Simulation summary

Compound; Symmetry; System; Theory; Calculated direct band gap [eV]
Hg₂MgTe₃(010) surface; Cc, no. 9; 13.7 Å slab; HISS; 1.794
RbK2H2F; I4/mmm; (110) surface, 5.6 Å film; HSE06; 3.714
TaSnO₃(100) surface; C2, no. 5; 10.3 Å slab; HSE06; 1.393
HfSTe; P3m1; -; HSE12s; 1.166
In4AlPAs4; I-4m2; (100) surface, 8.4 Å film; HISS; 2.005
BeZnS2; Cm; -; r²SCAN; 3.850
MoWS₂Te₂; P2/m, no. 10; sheet, 2-layer slab; HISS; 1.820
GaLaSrO₄(100) surface; I4mm, no. 107; 3.8 Å slab; HSE12; 4.612
AlGaN₂(010) surface; Pna2₁, no. 33; 9.4 Å slab; HSE06; 3.734
HgAg₂SiS₃Te(010) surface; Cm, no. 8; 7.9 Å slab; HSEsol; 2.290
Ga2Al2NP3; R3m; (11-20) surface, 9.2 Å film; r²SCAN; 1.743
Al₃GaBAs₅(112̄0) surface; R3m, no. 160; 7.8 Å slab; HSEsol; 1.699